According to BEEF-vdW on rev-vdW-DF2 geometries, an ordered monolayer of C6H6O (R-OH → RO* + ½ H2, R = phenyl) on pristine (111) facet of Al (areal density 4.15 nm⁻², 2-molecule supercell) (remark: not checked against measurements) has a work function of the surface without the monolayer of 4.27 eV. According to optB88-vdW on rev-vdW-DF2 geometries, an ordered monolayer of the phosphonic acid C7H9O3P (R-PO(OH)2 → RPO3H* + ½ H2, R = benzyl) on pristine (110) facet of Ta (areal density 3.72 nm⁻², 2-molecule supercell) (remark: not checked against measurements; noisy by about 0.05 eV) has a work function of the surface without the monolayer of 4.98 eV.